DFT results

Task: estimate the r2SCAN+rVV10 result for LiPaRbTe$_{4}$ (P2$_{1}$/m).
Answer: states at the Fermi level per eV per atom of its element (Pa 6d) 0.043, states at the Fermi level per eV per atom of its element (Pa 5f) 0.71, states at the Fermi level per eV per atom of its element (Te 5s) 0.004 and states at the Fermi level per eV per atom of its element (Te 5p) 0.074

Task: estimate the HSE06 result for Ce$_{5}$N$_{8}$Y$_{3}$ (R$\bar{3}$m).
Answer: calculated band gap 0.0 eV

Q: What does r²SCAN give for CoCuY$_{2}$ (P2$_{1}$/m)?
A: The nearest neighbours (Co–Cu) is 2.44 Å and the nearest neighbours (Y–Co) is 2.89 Å.

Q: What does r²SCAN give for Ca$_{2}$Co$_{12}$P$_{7}$ (P$\bar{6}$)?
A: The states at the Fermi level is 0.23 per eV per atom.

Task: estimate the r2SCAN+rVV10 shifted to the HSE06 gap result for ordered Rb$_{0.4}$Na$_{0.6}$I (C2/m).
Answer: refractive index at 589 nm (along b) 1.80, refractive index at 589 nm (at 14° from c) 1.81 and refractive index at 589 nm (at 21° from a) 1.82

Task: estimate the r2SCAN+rVV10 result for AcNa$_{2}$PuSe$_{4}$ (P2/m).
Answer: energy of formation -1.9 eV/atom

Q: What does r²SCAN give for Heusler Co$_{2}$SiTi?
A: The nearest neighbours (Co–Si) is 2.47 Å and the nearest neighbours (Co–Ti) is 2.47 Å.

Task: estimate the r²SCAN result for BiO$_{4}$Pd$_{2}$ (P$\bar{1}$).
Answer: states at the Fermi level 0.26 per eV per atom

Task: estimate the r2SCAN+U result for BiFeIrO$_{6}$ (P$\bar{3}$1c) (remark: metallic, and in good metals electrons carry most of the heat).
Answer: bulk over shear modulus 2.11, longitudinal sound speed 5.54 km/s, transverse sound speed 2.99 km/s, mean sound speed 3.33 km/s, Debye temperature 438 K and minimum lattice thermal conductivity 1.2 W/(m K)

Task: estimate the r2SCAN+rVV10 result for I$_{8}$LiNp$_{2}$ (P$\bar{1}$).
Answer: other spins edge below the valence band top 0.68 eV and other spins edge above the conduction band bottom 1.88 eV

Q: What does r2SCAN+rVV10 give for C$_{17}$H$_{17}$NO$_{4}$Zn (C2)?
A: The electron mass within layers is 2.1 m_e, the electron density of states mass is 3.0 m_e, the effective density of conduction states at 300 K is 1.3e+20 per cm³, the distance to the next conduction band is 0.12 eV, the hole mass is 4.2 m_e and the hole mass within layers is 2.8 m_e.

Task: estimate the r²SCAN result for Ag$_{2}$RaS$_{4}$Si (I222).
Answer: mean Bader basin volume (Ag) 22.0 Å³, mean Bader basin volume (Ra) 30.0 Å³, mean Bader basin volume (Si) 5.8 Å³ and mean Bader basin volume (S) 28.4 Å³